| Formula | Space group | Theory | Enthalpy of mixing ΔH_mix from the R-3m end members Fr4HgP2 and Fr4HgAs2 [meV/atom] |
|---|---|---|---|
| Fr4HgAsP | P21/m | HSE06 | 0.395 |